AuCu3-type ScPd3, on the lattice of LuPd3 / DFT (PBEsol) / average nearest-neighbor distance: 2.845 Å / mean distance between the scandium site and the 12 closest atoms: 2.845 Å
YScGaN3 (I4mm, No. 107) / MACE-MPA-0 (machine-learned potential) / cell volume per atom: 12.8 A^3/atom